Calculations on the reaction Pt(CH3)3(Cp)* → Pt(CH2)(CH3)2(Cp)* + H* on Si-terminated PtSi(011) (axes b < a < c) precovered with 15.8 Si per nm² (periodic surface cell of 1.58 square nanometres) with harmonic transition-state theory on r2SCAN+rVV10//rev-vdW-DF2 (remark: the same calculation in rev-vdW-DF2 missed its lab check on clean surfaces' barriers; the search may have missed a lower arrangement of the layer; may be too fast, as any rise to the separated fragments isn't counted) yield a log10(k1/s⁻¹), forward step, T = 200 °C of -6.9, a log10(k1/s⁻¹), forward step, T = 300 °C of -3.5, a log10(k1/s⁻¹), forward step, T = 400 °C of -1.1 and a log10 γ at 300 °C, γ = reaction probability per gas-surface collision of -15.9. Calculations on Rh dissolved in NiSi (space group No. 62) (chemical-potential range limited by precipitation of the pure elements or by vacancies forming spontaneously, without other compounds as competing phases) with DFT-r2SCAN (remark: this method missed its lab check) yield an equilibrium activation energy Q for diffusion via Ni vacancies in the Ni-rich limit, measured from its lowest-energy site of 4.67 eV and an activation energy for Ni-vacancy-mediated diffusion at equilibrium under Si-rich conditions, referenced to the most stable site of 3.72 eV. With r2SCAN-D4//ωB97X-D3(BJ), we obtain for the gas-phase protolysis SiH3F + H2 → SiH4 + HF a 298 K reaction enthalpy of 117.8 kJ mol⁻¹. Calculations on an extra fluorine atom in an interstitial position near the (001) Si/SiO2 boundary (atomistic model 2) (1.3 Å into the Si from interface 1, bonded to 2 Si at charge +1, bonded to 1 Si at charge -1) with TASK (remark: one site in one model; a metastable level in HSE06; includes a wider rearrangement of the stack; its rebonding leaves an atom further out short of a bond; the defect moves or rebonds away from this site; its depth differs with its charge; the same calculation in HSE06 missed its lab check) yield an Et − Ev (0/-1), Si of 0.20 eV. With binary-encounter-Bethe (BEB) theory on G0W0 levels//ωB97X-D3(BJ), we obtain for gaseous Si(SH)3 (name: tris(sulfanyl)silicon) (remark: this method missed its lab check) a maximum total electron ionization cross section σ_max of 16.4 Å². With r2SCAN-D4/SMD//B3LYP-D4, we obtain for Si-N bond breaking in silicon nitride (modeled by the cluster Si(NH2)(OH)2-NH2) by an aqueous F⁻/NH4⁺ etchant (3 extra explicit H2O, [preassociated etchant] = 1 M, associative mechanism) (remark: this method missed its lab check; the change with temperature is unreliable; ωB97M-V's Si-N barriers are far below those from measured etch rates) a log10 of the Eyring rate constant per bond (s⁻¹) at 80 °C and 1 M preassociated etchant of 6.1. With ωB97M-V/SMD//B3LYP-D4, we obtain for Si–Si bond oxidation in Si(SiH3)(OH)2-SiH3 (Si cluster model) by aqueous HO2⁻ (with 1 more explicit water and 1 M etchant, oxidation over multiple steps) (remark: this method missed its lab check; with so few waters the separated reactants lie too high, so the etchant seems too reactive) an Eel(reactant complex) − Eel(separated reactants) of -67.7 kJ mol⁻¹, an electronic energy of the adduct intermediate relative to the separated reactants of -75.3 kJ mol⁻¹, a ZPE-uncorrected electronic energy of TS2 relative to separated reactants, Si-O forming, Si-Si and O-O breaking plus H transfer of -56.0 kJ mol⁻¹ and an E_elec(PC) rel. to isolated reactants of -621.5 kJ mol⁻¹. With DLPNO-CCSD(T)/CBS//B3LYP-D4 plus ωB97M-V/SMD solvation, we obtain for Si–H oxidation in Si(SiH3)2(OH)–H (Si model cluster) by ClO⁻(aq) (1 M etchant, +3 explicit H2O, multi-step oxidation) (remark: this method missed its lab check) a ΔG(separated reactants → reactant complex) at 25 °C of 18.6 kJ mol⁻¹, a Gibbs energy of activation Δ‡G for TS1 measured from the isolated reactants (formation of the Si-O bond, 25 °C) of 34.9 kJ mol⁻¹, a free energy of the adduct intermediate relative to the isolated reactants at 25 °C of 28.7 kJ mol⁻¹, a Gibbs energy of the second transition state relative to the separated reactants, H–O forms, Si–H breaks and O–Cl breaks, 25 °C of 65.6 kJ mol⁻¹ and a relative free energy of the product complex (PC) at 25 °C, with the sum of the isolated reactants set to zero of -406.0 kJ mol⁻¹. With r2SCAN-D4//ωB97X-D3(BJ), we obtain for the gas-phase dissociative ionization e⁻ + GeMe3(dmp) → GeMe2(dmp)⁺ + CH3 + 2 e⁻ (dmp: 3-dimethylaminopropyl) (remark: not checked against measurements) a reaction threshold energy from thermochemistry at 0 K of 7.27 eV. With DD-PBE0 on HSE06 geometries, we obtain for interstitial Mn in zinc-blende SiGe (space group F-43m) (an ordered alloy, charge 0, spin 3/2, about C3v symmetry, nucleus: Ge with 4 Si at 2.40 to 2.48 Å and 1 Mn at 2.77 Å, 2.77 Å from the atom with the most spin, mean of 3 alike) (remark: the ground state is unsure; the isotropic part lacks core polarization) a ⁷³Ge Fermi contact hyperfine interaction of -2.63 MHz and a ⁷³Ge anisotropic hf coupling A_aniso (A∥ = A_iso + 2A_aniso) of -0.71 MHz. Calculations on the P_{O} defect in beta-Ga2O3 (O site surrounded by 3 Ga atoms averaging 1.87 Å away, m_tot(q = +2) = 1 μB, m_tot(q = +1) = 0 μB, q = +2 not in its ground-state configuration) with DFT-r2SCAN (remark: one charge is never the lowest (negative U); the host also self-traps holes; such energies were too low in their lab check) yield a vertical hole photoionization energy of the defect in charge state +2 of 1.36 eV. With RPBE//rev-vdW-DF2, we obtain for the reaction Al(CH3CH(CH2)CH3)(Cp)* → Al(Cp)* + CH3CH(CH2)CH3* on Al-terminated D023-ZrAl3(110) (remark: this method puts whole depositions too far uphill) a ΔrE for separately adsorbed species of -0.41 eV. With rev-vdW-DF2 on r2SCAN+rVV10 geometries, we obtain for the reaction Si-C + HBr → Si-Br + H-C of one molecule with one Si-C bond in amorphous SiOCN network in which 11% of the atoms are hydrogen (simulation cell Si40O40N18C10H14) (at one 1.98 Å Si–C bond chosen for both a low-energy transition state and a low-energy product, with the attacked Si bonded to 2 O, 1 N and 1 C and the leaving C bonded to 2 H and 2 Si at 97°, 109° and 140° to the bond) (remark: barely checked against measurements; the glass is a bond-switching model; probably about 0.2 eV too low, to judge by coupled cluster on molecules) a relative TS energy ΔETS (w.r.t. the gas-phase reactant and guest-free glass) of 0.65 eV and an Ea (from the molecule's lowest state next to the bond) of 1.25 eV. Calculations on the Fe_{Ta} defect in ferroelectric SrBi2Ta2O9 with r2SCAN with HSE06 band edges (remark: a charge may not be stable; this method missed its lab check on levels) yield a ZPL (e⁻ capture at q = -1) of 2.23 eV, an E_rel (e⁻ capture at q = -1) of 1.42 eV, an average phonon energy for electron capture in charge state -1 of 70 meV, a Huang–Rhys factor (lower bound) for electron capture in the -1 charge state of 20.3, a classical CC-diagram barrier to nonradiative electron trapping by a defect of charge -1 of 0.12 eV and a full width at half maximum of the emission band at 300 K for electron capture at charge -1 of 0.79 eV. Calculations on Se-substituted 4H-SiC (P63mc, dopant concentration 7.6×10²⁰ cm⁻³, 1.56% of C positions) (supercell with periodic neutral dopants, hexagonal site, 4 nearest-neighbour Si, lattice vectors of the undoped host (r2SCAN), site symmetry m, scalar-relativistic (no SOC)) with TASK on r2SCAN geometries (remark: not checked against measurements; another form is close in energy, and other methods may prefer it) yield a ΔE of the lowest split CBM level (doped minus undoped) of -1.082 eV, a CB-edge spectral weight in the lowest split level of 13 %, a ΔEC on doping, 2nd-lowest sublevel of the split edge of -0.063 eV, a spectral weight of the second-lowest CBM-derived level of 16 %, a shift ΔE of the third-lowest CBM-derived level upon doping of -0.012 eV and a spectral weight of the third-lowest split conduction-band-edge level of 63 %. Calculations on an In atom (bonded to 6 O at 2.10 to 2.64 Å) in amorphous In-Zn oxide (In:Zn = 2:1) (defect-free, quenched sample 4) with r2SCAN with semicore states (remark: such values missed their lab check, which had only other elements; a learned potential made the glass) yield a ¹¹⁵In NQCC (C_Q) of 150 MHz. With DFT-r2SCAN, we obtain for As in place of Si at the coincident-lattice interface between the Si-terminated (111) face of CoSi2 and the N-terminated (000-1) face of wurtzite AlN (substituting on the most compressed Si site, one solute atom per 1.10 nm², matched at 9:13 surface cells, rotated by 13.9°, AlN strained by 0.7% and 0.7%) (remark: not checked against measurements; an idealized interface, with no sites tried inside the AlN) a solute binding energy relative to a substitutional site in bulk CoSi2, negative if bound of 0.76 eV. Calculations on O_i near the a-HfO2/1L-MoS2 interface (0.1 Å into the monolayer MoS2 from interface 1, bonded to 1 S at charge 0, bonded to 1 H + 1 Hf at charge -2) with HSE06+D3(BJ) (remark: one site in one model; a metastable level; the defect moves or rebonds away from this site; this method missed its lab check) yield an ε(-1/-2) − E_VBM (monolayer MoS2) of 1.20 eV, an EC − ε(-1/-2) for monolayer MoS2 of 0.92 eV, a (-1/-2) charge transition level above the VBM of amorphous HfO2 of 2.01 eV and a depth of the (-1/-2) defect level below the conduction band edge of amorphous HfO2 of 3.54 eV. With r2SCAN+rVV10, we obtain for magnesium and tungsten co-doped GaN, rocksalt phase, at 6.25% and 2.08% of the cation sites, respectively (fully relaxed Ga44Mg3WN48 supercell, one special quasi-random structure) an effective number of nearest neighbors of Ga of 5.9, an average bond length of Ga of 2.105 Å, an effective number of nearest neighbors of Mg of 6.0, an average bond length of Mg of 2.175 Å, an effective number of nearest neighbors of W of 5.3 and an average bond length of W of 1.999 Å. With ωB97X-D3(BJ), we obtain for TS(IrCl3 + SiH2Cl2 → IrH(SiHCl2)Cl3, gas-phase oxidative addition) (on the triplet potential energy surface, elementary step 1 of 2) an imaginary frequency ν‡ (absolute value) of 96 cm-1, a bond length d_Ir–Cl of the additional bond between the two reacting species of 2.51 Å, a Mayer bond order (MBO) of the additional Ir–Cl bond linking the reactants of 0.33, a Σq_Hirshfeld (atoms of reactant 1) of -0.26 e and a total spin population on the atoms of the first reactant of 1.91. Calculations on Ni(PF3)2(a) → Ni(PF3)(a) + PF3(a) at the Al-terminated Ni2Al3(10-11) surface with RPBE//rev-vdW-DF2 yield a forward activation barrier from the adsorbed reactant of 1.17 eV. With ωB97X-D3(BJ), we obtain for the encounter complex of the gas-phase protolysis WOCl4 + CH3C(O)OH → WO(CH3C(O)O)Cl3 + HCl (singlet spin state) a ΔS(298 K, 1 bar) relative to separated reactants of -159.8 J/(mol K) and a Σq_Hirshfeld (atoms of reactant 1) of -0.17 e. With r2SCAN molecular dynamics, we obtain for the recoil ejection of MgF from the surface of clean MgO(100) after replacing O with 2 F at 11.4 nm⁻² (collective kick of the MgF unit (shared ligands in) along the surface normal, outward, 4 Mg–F and 1 F–Mg bonds to the surface, Mg at −0.45 Å relative to the highest atom, 1.41 nm² cell, 0 K, one 13.8 eV trajectory) a kinetic energy of the MgF centre-of-mass motion normal to the surface after 60.04 fs of 3.44 eV, a kinetic energy of the MgF centre-of-mass motion normal to the surface after 74.71 fs of 2.37 eV, a kinetic energy of the MgF centre-of-mass motion normal to the surface after 90.9 fs of 1.68 eV and a kinetic energy of the MgF centre-of-mass motion normal to the surface after 110.11 fs of 1.33 eV. Calculations on one O atom on free-standing monolayer h-BN with a single B vacancy whose 3 rim atoms are replaced by O with r2SCAN+rVV10 (remark: barely checked against measurements) yield an adsorption energy at the most favorable site (isolated-atom reference, positive if exothermic) of 1.70 eV, an E_ads(½ O2) at the deepest site of 1.10 eV and a deepest-site energy referenced to an adatom on the defect-free sheet of -0.16 eV. Calculations on a C atom (in a molecule with no bond to the surface; bonded to 3 H and C) of intact adsorbed EtCOOH on (0001)-oriented α-Al2O3 with its surface hydroxylated to 15.3 bridging OH per nm² (adsorption density 0.73 nm⁻²) with PBEsol ΔSCF on r2SCAN+rVV10 geometries yield a binding energy Eb of the carbon 1s level with respect to the vacuum level of the surface without adsorbates (calibrated to one measured line) of 290.05 eV. Calculations on a Se vacancy with added F near the interface of h-BN on monolayer WSe2 (1.6 Å into the monolayer WSe2 from interface 1) with HSE06+D3(BJ) (remark: one site in one model; includes a wider rearrangement of the stack; not checked against measurements) yield a binding energy (positive if bound) relative to interstitial F 0.1 Å into the monolayer WSe2 (Fermi level at the VBM of monolayer WSe2) of 3.27 eV, a binding energy (positive if bound) relative to interstitial F 0.1 Å into the monolayer WSe2 (Fermi level at mid-gap of monolayer WSe2) of 1.64 eV and a binding energy (positive if bound) relative to interstitial F 0.1 Å into the monolayer WSe2 (Fermi level at the CBM of monolayer WSe2) of 0.45 eV. Calculations on InGaZnO4 (R3m) with Si on 4% of the Ga sites (4.9×10²⁰ cm⁻³) (crystal with Ga and Zn in separate layers, periodic array of neutral dopants, at the undoped r2SCAN lattice, no spin-orbit coupling) with TASK on r2SCAN geometries (remark: not checked against measurements) yield a Fermi level referenced to the CBM in the charged, jellium-compensated undoped cell with as many conduction electrons of 0.718 eV. Calculations on sphalerite-type GaN with Sr and Sn occupying 4.17% and 4.17% of the cation sublattice, respectively (fully relaxed Ga44Sr2Sn2N48 supercell, one special quasi-random structure) with r2SCAN+rVV10 yield an effective number of nearest neighbors of N of 3.9 and an average bond length of N of 1.956 Å. Calculations on the W/o-HfO2/W stack in short circuit ((001)-oriented Pca2_1 film, (110)-oriented metal) (8 cation planes thick, bcc W strained to fit the film, abrupt single-domain model, polarization counted from cubic fluorite, with 1/2 O removed for each outermost cation at its top interface, polarized away from the top interface) with TASK on r2SCAN+rVV10 geometries (remark: not checked against measurements) yield a change in conduction band offset at the top electrode relative to the stoichiometric interface of -0.04 eV. With rev-vdW-DF2//r2SCAN+rVV10, we obtain for CF adsorbate on the (101) surface of α-cristobalite SiO2 bearing 2.4 Me3SiO– and 2.4 OH groups per nm² (intact molecule, surface coverage 0.61 nm^-2) (remark: not checked against measurements; distant slab atoms move, so it may depend on the cell's size; one of several forms of this termination; at best metastable, as a reacted form is lower in r2SCAN+rVV10) an adsorption energy E_ads (negative = exothermic) of -0.34 eV. With RPBE at r2SCAN's lattice, we obtain for the N_{O}-N_{O} associate in c-In2O3 (charge state +3, C2 symmetry) a length of the defect's N-N bond of 1.195 Å. With HSE06 ΔSCF on r2SCAN geometries, we obtain for the Cl_{S}-Ta_{W} associate in 2H-WS2 (2H polytype, at the measured lattice, charge 0, atom: S with 2 W at 2.41 Å and 1 Ta at 2.43 Å, 2.4 Å from the defect) (remark: such values missed their lab check, which had only other elements) a binding-energy shift of the S 2p photoemission peak from its position in the defect-free material of -0.26 eV.